We ran r2SCAN+rVV10 on the (100) surface of Pb2B2O5 (P21/c) and found that its E_surf is 0.41 J/m².

We ran r2SCAN meta-GGA on a (010)-oriented surface of Sr2Ga2TaSbO10 (No. 2) and found that its E_surf is 1.17 J/m².

When the (201) surface of Cu12Al3Si (P4/mmm) is calculated with r2SCAN meta-GGA, the E_surf is 1.61 J/m².

When a (201)-oriented surface of Ca3MgTe4 (No. 65) is calculated with r2SCAN meta-GGA, the E_surf is 0.32 J/m².

We ran r2SCAN meta-GGA on a (001)-oriented surface of Fe5Pt (No. 65) and found that its E_surf is 2.38 J/m².

We ran r2SCAN meta-GGA on a (010)-oriented surface of CaNiIn3 (No. 62) (non-spin-polarized) and found that its E_surf is 0.88 J/m².

When the (010) surface of Pd2Te (Pnma) is calculated with r2SCAN+rVV10, the E_surf is 0.54 J/m².

When a (201)-oriented surface of Sr3Zn4Al2 (No. 12) is calculated with DFT (PBEsol), the E_surf is 0.81 J/m².

When the (100) surface of Nb5Ge4 (Pnma) is calculated with DFT (PBEsol), the E_surf is 1.83 J/m².

We ran r2SCAN meta-GGA on a (111)-oriented surface of Y4Zr3O12 (No. 1) and found that its E_surf is 0.96 J/m².

We ran r2SCAN meta-GGA on a (001)-oriented surface of Mo5Ge3 (No. 140) and found that its E_surf is 1.85 J/m².

When the (010) surface of SbSe2 (C2/m) is calculated with r2SCAN meta-GGA, the E_surf is 0.19 J/m².